When V₂ZrN in P4/nmm, No. 129 is calculated with rSCAN (remark: doubtful: it includes the strain energy of another functional's geometry), the formation energy is -0.98 eV per atom.
When HfCuGaAl in Pmmm is calculated with MS1 (remark: doubtful: it includes the strain energy of another functional's geometry), the formation energy is -0.42 eV per atom.
When ordered Sn₀.₅Si₀.₅P in I4̄2d, No. 122 is calculated with r2SCAN, the formation energy is 0.06 eV per atom.
We ran MS1 on WC-type HfS in P-6m2 and found that its formation energy is -1.52 eV per atom.
When InGaY4Sb6 in Cm is calculated with r2SCAN+SOC, the formation energy is -0.70 eV per atom.
We ran WC on Ba₄N₂ClI in R3̄m, No. 166 (remark: doubtful: it includes the strain energy of another functional's geometry) and found that its formation energy is -1.31 eV per atom.
When PdAg₂S₂ in Cmc2₁, No. 36 is calculated with PBEsol, the formation energy is -0.16 eV per atom.
When Zn₂Cd₂SrBa in P3̄m1, No. 164 is calculated with r2SCAN, the formation energy is -0.28 eV per atom.
When ZnNiTe in F4̄3m, No. 216 is calculated with r2SCAN, the formation energy is -0.19 eV per atom.
When ordered Sr₀.₅Ca₁.₅P in R3̄m, No. 166 is calculated with r2SCAN+rVV10, the formation energy is -1.00 eV per atom.
We ran SevenNet-0 (machine-learned potential) on RhSc₄Mg₃ in P4/mmm, No. 123 (remark: doubtful: it relaxed to a cell whose proportions differ from the given one's by over 8%) and found that its formation energy is -0.32 eV per atom.
When Zn₃Se₂Te in P3m1, No. 156 is calculated with rVV10 (remark: doubtful: it includes the strain energy of another functional's geometry), the formation energy is -0.56 eV per atom.